compound & case & functional & remark & log10 of the uptake rate on W(110) over that on Si3N4 (150 °C) & log10 of the uptake rate on W(110) over that on Si3N4 (250 °C) & log10 of the uptake rate on W(110) over that on Si3N4 (350 °C) \\
\hline
bare W(110) surface versus an amorphous Si$_3$N$_4$ surface with 4.3 NH$_2$ per nm² and 4.3 NH per nm² & initial uptake of tetrakis(dimethylamido)hafnium after the inhibitor N,N-dimethylaniline (100 Pa; a full layer wherever it stays), at 10 Pa precursor & transition-state theory on optB88-vdW//r²SCAN+rVV10 (no better than guessing on published processes) & r2SCAN+rVV10 missed its lab check on sticking probabilities; first steps on ideal surfaces, not a film's selectivity; one patch of a glass that a learned potential made; the slab has a lower form; this approach missed its lab check on selectivity; uptake on W(110) is rough & -14.5 & -12.1 & -10.2 \\